DFT (r2SCAN) gives NiPdH (space group P4/mmm, tetragonal) an E_f of 0.06 eV per atom. DFT-PBE predicts that Al2SiC3 (space group P63mc) has an E_f of 0.20 eV per atom. DFT (r2SCAN) gives TbPd₄Cd₃ (space group Im3̄m, cubic) an E_f of -0.60 eV per atom. DFT (r2SCAN) predicts that CuNi₂(HPO₄)₂(OH)₂ (space group P2₁/c, monoclinic) has an E_f of -1.58 eV per atom. r2SCAN+rVV10 predicts that KH₄Cl₅ (space group I4₁md, tetragonal) has an E_f of -0.94 eV per atom. DFT (r2SCAN) gives KCr₂SbO₆ (space group P6₃/mcm, hexagonal) an E_f of -2.06 eV per atom. DFT (r2SCAN) predicts that SrIr2Si2 (space group I4/mmm) has an E_f of -0.96 eV per atom. DFT (r2SCAN) predicts that cubic Laves phase EuRh₂ has an E_f of -0.50 eV per atom. DFT-PBE predicts that CoWOF₆ (space group Cm, monoclinic) has an E_f of -2.24 eV per atom. r2SCAN+rVV10 predicts that Sc₃CNF₂ (space group P2₁/m, monoclinic) has an E_f of -2.57 eV per atom. r2SCAN+rVV10 gives Na₃AgAu₂Bi₂ (space group C2/m, monoclinic) an E_f of -0.29 eV per atom. DFT-PBE predicts that ReGa₂Sn (space group P4₂/mnm, tetragonal) has an E_f of 0.02 eV per atom. r2SCAN+U gives RaFeSi₂O₆ (space group P4/mmm, tetragonal) an E_f of -2.88 eV per atom. DFT (r2SCAN) gives Sr₃Sc₃(BO₃)₅ (space group R3, rhombohedral) an E_f of -3.19 eV per atom. DFT (r2SCAN) predicts that InN (space group F-43m) has an E_f of -0.09 eV per atom. Experiment gives InN (P63mc) a formation enthalpy of -4.8 kcal/mol, or -0.104 eV/atom (298 K). DFT-PBE predicts that Cs₄CaSb₂ (space group R3̄m, rhombohedral) has an E_f of -0.41 eV per atom. DFT (r2SCAN) predicts that IrAl₃ (space group P6₃/mmc, hexagonal) has an E_f of -0.74 eV per atom. r2SCAN+rVV10 gives BaMg₃Te₄ (space group Ama2, orthorhombic) an E_f of -1.24 eV per atom. hybrid DFT (HSE06) gives RbBiO₂ (space group C2/c, monoclinic) an E_f of -1.29 eV per atom. DFT (r2SCAN) predicts that CsIn2SbO6 (space group C2/m) has an E_f of -1.77 eV per atom. r2SCAN+rVV10 predicts that Y₂Bi₂Te₅Se (space group R3̄m, rhombohedral) has an E_f of -1.01 eV per atom. r2SCAN+rVV10 gives Tl₂ZnBr₄ (space group P4₂/nnm, tetragonal) an E_f of -0.96 eV per atom. r2SCAN+U predicts that CoFeF6 (space group Imma) has an E_f of -2.35 eV per atom. DFT-PBE predicts that LaReN₃ (space group Pm3̄m, cubic) has an E_f of -0.74 eV per atom.